First-principles data

* post-titanite CaGe2O5: rVV10+U calculated maximum bandgap in the neighbourhood of the Fermi energy 3.054 eV, calculated E_gap (HOMO-LUMO) 3.054 eV